Compound & Space group & System & Theory & Remark & Result \\
\hline
amorphous HfO2 surface bearing 6.7 OH groups per nm² & - & reaction O-[C4H12NSi]* + Hf(NMe2)4 → O-Hf(NMe2)3* + [C4H12NSi]NMe2 (Hf(NMe2)4 = tetrakis(dimethylamido)hafnium) at a full inhibitor layer of bis(dimethylamino)dimethylsilane (bound by SiMe2(NMe2)2 + H* → SiC4H12N* + C2H7N; 1.7 per nm²), 1.19 nm² cell & optB88-vdW//r2SCAN+rVV10 & not checked against measurements; a higher saddle may lie on the way; an unconfirmed saddle; one patch of a glass that a learned potential made; other bonds change too & transition-state level, with the zero of energy at the separated reactants 0.59 eV; activation barrier from the adsorbed state 1.75 eV \\
LaNi2AsN & Cmcm & r2SCAN structure, axes a < c < b & r2SCAN + SOC & - & ρ₀λ product along a (constant mean free path approximation) 13.2 ×10⁻¹⁶ Ω m²; ρ₀λ product along b (constant mean free path approximation) 19.4 ×10⁻¹⁶ Ω m²; (ρ₀λ)_c, constant mean free path 14.5 ×10⁻¹⁶ Ω m²; resistivity-mean free path product ρλ in the constant-λ approximation (from the orientationally averaged conductivity) 15.3 ×10⁻¹⁶ Ω m² \\
isolated system of one neutral chlorine atom and one neutral rhodium atom & - & lowest electronic state found, head-on collision, by centre-of-mass energy & scalar-relativistic CCSD(T) & not checked against measurements & turning-point distance for a collision energy of 1000 eV 0.557 Å; turning-point distance for a collision energy of 3000 eV 0.3815 Å \\
a-In–Ga–Zn–O with cation ratio In:Ga:Zn = 2:1:2 & - & O atom (bonded to 3 In and 1 Zn; 3.10 Å from the defect) at an O vacancy (charge 0; the missing O was bonded to 2 In, 1 Ga and 1 Zn; nearest metals Zn at 1.5 Å, In at 1.9 Å, Ga at 2.5 Å, In at 2.6 Å and Zn at 3.1 Å) & r²SCAN & such values missed their lab check; a learned potential made the glass & ¹⁷O quadrupolar coupling constant C_Q 2.38 MHz; quadrupole asymmetry parameter η 0.20 \\
gaseous V(OMe)2 & - & name: dimethoxovanadium & ωB97M-V//ωB97X-D3(BJ) & - & V 3d weight in the hole orbital created by vertical ionization 54 %; V 4s weight in the hole orbital created by vertical ionization 42 %; r.m.s. radius of the orbital that loses an electron on vertical ionisation 1.4 Å \\
gas-phase dissociative ionization e⁻ + ZnEt2(PMe3) → ZnEt2⁺ + PMe3 + 2 e⁻ & - & - & PBE0-D3(BJ)//ωB97X-D3(BJ) & not checked against measurements & thermodynamic threshold energy at 0 K 8.32 eV \\
rocksalt CaO & - & - & DFT-LDA & this method missed its lab check & static relative permittivity (at 0 K) 15 \\
amorphous SiO2 with an areal fluorine density of 4.1 atoms/nm² & - & etch step (*O)2SiF2 + COF2(g) → (*O)SiF3 + *OCOF (COF2 breaking the Si-O back bond), at the Si that starts bonded to F at 1.56, F at 1.58, O at 1.60 and O at 1.61 Å, whose 1.61 Å bond breaks, 1.45 nm² cell & HSE06-D3(BJ)//r2SCAN+rVV10 with a ωB97M-V cluster correction & not checked against measurements; one patch of a glass that a learned potential made; one site of one small amorphous model; the surface is metastable, as it has a lower form & E_ads of the reactant (negative if bound) -0.30 eV; product energy relative to the separated reactants -0.12 eV \\
Br_Mo defect 3.1 Å beneath the Si-terminated surface of tetragonal MoSi2(112) & - & Br relaxes off the site & rev-vdW-DF2 & metastable, as a structure with a displaced host atom lies over 1 eV lower & height of the bromine atom over the uppermost atoms of the pristine surface -2.33 Å; off-site displacement of Br 0.87 Å; Br–Si nearest-neighbour distance 2.42 Å; Br–Mo nearest-neighbour distance 2.62 Å; Bader net atomic charge Q(Br) -0.66 e; largest atomic displacement in the host lattice 0.77 Å \\
Cl in hcp Ru at the symmetric tilt grain boundary with boundary plane (11-22) and rotation axis [1-100] & - & one solute atom per 0.95 nm² & RPBE & only its sign in r2SCAN was checked against measurements & ΔW_sep per solute atom (Rice-Wang), as-cleaved solute site, negative for embrittlement -4.72 eV \\
a-InGaZnO4 at a low density of 4.75 g/cm³ & - & Zn atom (bonded to 4 O; to 5 O without the defect; 2.60 Å from the defect) at an O vacancy holding two H (charge +2; as one H on metal and a hydroxyl; the missing O was bonded to 2 In, 1 Ga and 1 Zn; nearest metals Ga at 1.9 Å, In at 2.2 Å, In at 2.6 Å, Zn at 2.6 Å and Zn at 3.5 Å) & r²SCAN & not checked against measurements; a learned potential made the glass; without the cell's charged background, about 0.2 eV higher per unit of positive charge; with the core hole its sign may differ & initial-state chemical shift of the Zn 1s binding energy from its mean in the defect-free film 0.90 eV; initial-state ΔBE(Zn 1s) vs. the same atom without the defect 0.85 eV \\
isolated system of one neutral beryllium atom and one neutral lead atom & - & lowest electronic state found, relative to the separate atoms & scalar-relativistic LDA & not checked against measurements; lacks spin-orbit coupling, which matters here & interatomic potential energy U(r) at r = 1.4 Å 9.726 eV; interatomic potential energy U(r) at r = 1.5 Å 6.030 eV; interatomic potential energy U(r) at r = 1.6 Å 3.417 eV; interatomic potential energy U(r) at r = 1.8 Å 0.302 eV; interatomic potential energy U(r) at r = 2 Å -1.126 eV; interatomic potential energy U(r) at r = 2.2 Å -1.659 eV \\
elementary step *SiI2OC(CH3)(CHC(CH3)(O)) → *acac + *SiI2 over NiSi2(111) (Si-terminated) & - & acac: acetylacetonate & harmonic transition-state theory on r2SCAN+rVV10//rev-vdW-DF2 & the same calculation in rev-vdW-DF2 missed its lab check on barriers; a reactant or product has no intact minimum; further bonds break past the saddle & log₁₀ of the forward rate constant kf (s⁻¹) at 200 °C -3.5; log₁₀ of the forward rate constant kf (s⁻¹) at 300 °C -0.3; log₁₀ of the forward rate constant kf (s⁻¹) at 400 °C 1.8 \\
bare Cu(111) slab & - & Ge atom (in C3H9GeO3; bonded to 3 O, and to Cu of the surface) of reacted Ge(OMe)4 (split into C3H9GeO3 (on Cu) and CH3O (on Cu)), coverage 1.14 per nm² & r2SCAN on r2SCAN+rVV10 geometries & other products may be lower & ground-state partial charge on Ge from Bader analysis 1.54 e; Ge Bader charge (core-hole state, incl. hole charge) 1.68 e; Bader electron gain ΔN of the adsorbate in response to core ionization (overestimates the transferred charge) 0.74 \\
surface step IrCl* + H* → Ir* + HCl* on IrAl(110) terminated by both Al and Ir & - & - & harmonic transition-state theory on r2SCAN+rVV10//rev-vdW-DF2 & the same calculation in rev-vdW-DF2 missed its lab check on barriers & log10 of the forward rate constant in s⁻¹ at 200 °C, per site at unit coverages -10.5; log10 of the forward rate constant in s⁻¹ at 300 °C, per site at unit coverages -6.3; log10 of the forward rate constant in s⁻¹ at 400 °C, per site at unit coverages -3.3; log10 of the reverse rate coefficient in s⁻¹ per surface site at 300 °C, for unit coverages of the reacting species 12.0 \\
SH substituting for Te in freestanding monolayer 2H-MoTe2 & - & - & r2SCAN+rVV10 & such values missed their lab check & (+/0) defect level above the top of the valence band 0.70 eV; (+/0) defect level below the bottom of the conduction band 0.48 eV; charge-state transition energy E(+1/0) on the absolute vacuum scale -4.38 eV; (0/−) defect level above the top of the valence band 1.26 eV; (0/−) defect level below the bottom of the conduction band -0.09 eV; charge-state transition energy E(0/-1) on the absolute vacuum scale -3.81 eV \\
tetragonal P42/nmc HfO2 with In substituting 6.25% of the cation sites and charge-compensating vacancies on 1.56% of the O sites & - & clamped to the polar phase's (111) plane at 0% biaxial strain, in its own lowest orientation, one quasi-random Hf30In2O63 cell & r2SCAN+rVV10 & the tetragonal cell is distorted, and is tetragonal only on average & theoretical density 10.303 g/cm^3; effective IR-active phonon frequency 247 cm⁻¹ \\
dissociative electron attachment to gas-phase InH(OH) yielding H⁻ and In(OH) & - & - & B2GP-PLYP-D3(BJ)//ωB97X-D3(BJ) & not checked against measurements & thermodynamic threshold energy at 0 K 0.22 eV \\
gaseous Mo(C2H4)(CO) & - & name: carbonyl(ethylene)molybdenum & ωB97M-V//ωB97X-D3(BJ) & a ground state's spin is unsure & spin-splitting energy E_singlet − E_quintet (no ZPE) 0.10 eV; triplet–quintet electronic energy gap, E(triplet) − E(quintet) 0.17 eV \\
a-In–Ga–Zn–O with cation ratio In:Ga:Zn = 2:2:1 & - & O atom (bonded to 2 In and 1 Zn; 2.53 Å from the defect) at interstitial H (charge -1; as H on metal; nearest metals In at 1.9 Å, In at 2.0 Å, In at 2.2 Å, Zn at 2.9 Å and Ga at 3.2 Å) & HSE06 on r2SCAN geometries & such values missed their lab check; a learned potential made the glass; usually not the lowest form at this charge & ¹⁷O quadrupolar coupling constant C_Q 5.56 MHz \\
Mg/Ti co-substituted wurtzite AlN with cation-site fractions of 16.7% Mg and 16.7% Ti & - & (0001) film at 0% biaxial strain, one quasi-random Al32Mg8Ti8N48 cell & DFT-LDA & not checked against measurements & √(C33^D/ρ) 9.12 km/s \\
AlH(CH3)2F adsorbed on Al-terminated Al3Ta(110) & - & - & rev-vdW-DF2 & - & total net Bader charge summed over the adsorbate atoms -0.94 e; ΔΦ upon adsorption (1 adsorbate per 1.4 nm²) 0.22 eV; wavenumber of the stiffest harmonic adsorbate mode 3002 cm⁻¹ \\
Si0.5Ge0.5(100)-(2×1), with one H on each dimer atom & - & etch step (*Ge)(*GeH)(*Si)SiH + HF(g) + HF(g) → (*Ge)(*GeH)(*Si)SiF + HF(g) + H2(g) (HF replacing H, with a second HF as the proton's relay), at a site where one Si atom starts bonded to H at 1.49, Si at 2.36, Ge at 2.40, Ge at 2.45 Å, 1.22 nm² cell & ωB97M-V//r2SCAN+rVV10 & r2SCAN+rVV10 missed its lab check on barriers; one random arrangement of the alloy & activation energy from the adsorbed state 1.43 eV; relative energy of the transition state, with the separated reactants as zero 0.92 eV; reverse barrier height referenced to the adsorbed products 2.31 eV \\
fcc Ir & Fm-3m & In migration by the vacancy mechanism, path: the lowest for long-range travel, on Ir's site, paired with a vacancy of Ir & GGA-PBEsol & this method missed its lab check & activation energy for migration under hydrostatic strain, volume change -1.5% 3.071 eV; activation energy for migration under hydrostatic strain, volume change +1.5% 2.832 eV; Em at -2% biaxial (111) in-plane strain, most favourable orientation 3.066 eV; Em at +2% biaxial (111) in-plane strain, most favourable orientation 2.646 eV; lowest migration barrier over all orientations with uniaxial stress along [100] giving -1% strain 2.888 eV; lowest migration barrier over all orientations with uniaxial stress along [100] giving +1% strain 2.784 eV \\